First-principles data

Calculations on pyrrole adsorbed on hydroxylated monoclinic HfO2(-111), with 2.3 terminal OH and 2.3 bridging OH per nm² (coverage 0.76 per nm², intact) with r2SCAN+rVV10 yield a shortest adsorbate–surface C–Hf distance of 2.74 Å, a smallest H-acceptor separation among adsorbate-donated N-H···O hydrogen bonds of 1.79 Å, a maximum adsorption-induced N–H bond length change of 0.027 Å, a largest C-C bond length change upon adsorption of 0.020 Å and a maximum adsorption-induced C–N bond length change of -0.015 Å.